Calculated properties

Crystal, Case, Theory, Remark, 1-sigma spread of the intensity-weighted mean energy of the O K-edge absorption over 32 sites [eV], "Average centre of mass of the K-edge X-ray absorption spectra of the 6 oxygen atoms bound to 2 Ga and 1 Zn, taken between 528 and 548 eV with 1 eV broadening on an energy axis calibrated to the measured ZnO peak [eV]", "Average centre of mass of the K-edge X-ray absorption spectra of the 3 oxygen atoms bound to 1 Ga and 2 Zn, taken between 528 and 548 eV with 1 eV broadening on an energy axis calibrated to the measured ZnO peak [eV]", "Normalized first moment of the O K-edge absorption spectrum over 528–548 eV (1 eV broadening, calibrated to the measured ZnO peak, 3-site average for O bound to 2 In, 1 Ga and 1 Zn) [eV]", "Average centre of mass of the K-edge X-ray absorption spectra of the 3 oxygen atoms bound to 3 In and 1 Ga, taken between 528 and 548 eV with 1 eV broadening on an energy axis calibrated to the measured ZnO peak [eV]", "Normalized first moment of the O K-edge absorption spectrum over 528–548 eV (1 eV broadening, calibrated to the measured ZnO peak, 3-site average for O bound to 1 In, 1 Ga and 1 Zn) [eV]"
a-InGaZnO4 (cooling rate 3 K/ps), "random O atom, defects: none", LAK with a full core hole on r2SCAN geometries, such values missed their lab check; a learned potential made the glass, 0.29, 538.70, 538.74, 538.36, 538.39, 538.55